Formula	Space group	Theory	Length of lattice vector a [Å]	c lattice constant [Å]
InGaAlAs3	P3m1	PBEsol	4.115	10.07